[HSE06+SOC] Sr2PtO3 (Immm), holes: Seebeck coefficient at 900 K and a carrier concentration of 1e+18 cm⁻³ = 792 uV/K, Seebeck coefficient at 900 K and a carrier concentration of 1e+19 cm⁻³ = 593 uV/K, Seebeck coefficient at 900 K and a carrier concentration of 1e+20 cm⁻³ = 394 uV/K, Seebeck coefficient at 900 K and a carrier concentration of 1e+21 cm⁻³ = 192 uV/K
[r2SCAN+rVV10] K2NiVS4 (Fddd), at 300 K: ω at 50% κph accumulation = 49 cm⁻¹, ω at 90% κph accumulation = 135 cm⁻¹
[r²SCAN] PrCuO2 (R-3m, rhombohedral): optical dielectric constant = 4.63, lattice contribution to the permittivity ε_latt = 7.11, real part of the refractive index = 2.15, birefringence = 0.142, sub-bandgap reflectance = 0.134, clamped-ion polarisability = 9.25 Å³ per formula unit
[r²SCAN] Heusler CuAuZn2 (Fm-3m) (remark: has imaginary modes; without LO-TO splitting): maximum zone-center phonon frequency (no LO-TO splitting) = 166 cm⁻¹
[r²SCAN] TaTeO5 (P1, triclinic): optical dielectric constant = 5.14, lattice contribution to the permittivity ε_latt = 26.1, real part of the refractive index = 2.27, birefringence = 0.246, sub-bandgap reflectance = 0.151, clamped-ion polarisability = 12.0 Å³ per formula unit
[r2SCAN+SOC] sulvanite Cu3VS4, electron carriers (remark: The undoped crystal's own electrons and holes change the coefficient by 10 μV/K or more up to 10¹⁹ per cm³ at 900 K, and the second set's often at heavier doping and lower temperature too. Those values hang on the gap, and on giving electrons and holes the same relaxation time. r2SCAN usually makes a gap too narrow. HSE06 gives these bands a gap of 2.01 eV): Seebeck coefficient at 600 K and a carrier concentration of 1e+18 cm⁻³ = -773 uV/K, Seebeck coefficient at 600 K and a carrier concentration of 1e+19 cm⁻³ = -574 uV/K, Seebeck coefficient at 600 K and a carrier concentration of 1e+20 cm⁻³ = -377 uV/K, Seebeck coefficient at 600 K and a carrier concentration of 1e+21 cm⁻³ = -188 uV/K
[HSE06] brown phase BaNd2CuO5: optical dielectric constant = 4.44, real part of the refractive index = 2.11, birefringence = 0.024, sub-bandgap reflectance = 0.127, clamped-ion polarisability = 16.8 Å³ per formula unit
[r²SCAN] Lu2CuO4 (I4/mmm, tetragonal): theoretical energy band gap = 0.4 eV
[r²SCAN] Zr8RhPd3 (P4/mmm, tetragonal): plasma frequency = 4.0 eV, rms electron speed at EF = 0.42 ×10⁶ m/s, ħω_ln = 12 meV, α²F(ω)/ω-weighted RMS phonon energy = 14 meV, Eliashberg function moment 2∫ω α²F(ω) dω = 100 meV², energy below which phonons contribute 50% of the EPC constant λ = 10 meV
[r²SCAN] Rb2MgFeH6 (P-3m1, trigonal): square root of the per-axis mean-square displacement (MSD) of Rb at 0 K = 0.055 angstrom, square root of the per-axis mean-square displacement (MSD) of Mg at 0 K = 0.059 angstrom, square root of the per-axis mean-square displacement (MSD) of Fe at 0 K = 0.047 angstrom, square root of the per-axis mean-square displacement (MSD) of H at 0 K = 0.142 angstrom
[HSE06+SOC] Cu2MoO4 (Fddd, orthorhombic), free holes: Seebeck coefficient at 900 K and a carrier concentration of 1e+18 cm⁻³ = 682 uV/K, Seebeck coefficient at 900 K and a carrier concentration of 1e+19 cm⁻³ = 484 uV/K, Seebeck coefficient at 900 K and a carrier concentration of 1e+20 cm⁻³ = 289 uV/K, Seebeck coefficient at 900 K and a carrier concentration of 1e+21 cm⁻³ = 114 uV/K
[r2SCAN+U and HSE06] Mg2CoF6 (R3, rhombohedral) (remark: signs depend on the cell's orientation): piezoelectric stress coefficient e11 = 0.06 C/m², piezoelectric stress coefficient e14 = 0.14 C/m², piezoelectric stress coefficient e15 = -0.09 C/m², piezoelectric stress coefficient e22 = -0.03 C/m², piezoelectric stress coefficient e31 = 0.03 C/m², piezoelectric stress coefficient e33 = 0.02 C/m²
[r2SCAN+U] Dy2NiMnO6 (P21/c, monoclinic), at T = 300 K: phononic part of the thermal conductivity = 7.3 W/(m·K), lattice thermal conductivity without isotope scattering = 7.3 W/(m·K), lattice thermal conductivity of a polycrystal with 100 nm grains = 4.3 W/(m·K), lattice contribution to the thermal diffusivity = 2.4 mm²/s, CV/V = 2.97 MJ/(m³ K), heat-capacity-weighted anharmonic linewidth (% of frequency) = 1.7
[HSE06+SOC] vacancy-ordered double perovskite Cs2SnI6, electron carriers: maximum power factor divided by relaxation time at 300 K = 2.0 ×10¹⁰ W/(m K² s), maximum power factor divided by relaxation time at 600 K = 5.5 ×10¹⁰ W/(m K² s), maximum power factor divided by relaxation time at 900 K = 9.8 ×10¹⁰ W/(m K² s)
[r2SCAN and r2SCAN+rVV10] AuBr (P42/ncm): static k value = 7
[r²SCAN] NdCuW2O8 (P-1) (remark: has imaginary modes): minimum phonon frequency (negative if imaginary) = -53 cm⁻¹, high-frequency edge of the phonon DOS = 923 cm⁻¹, highest zone-center longitudinal optical phonon frequency = 921 cm⁻¹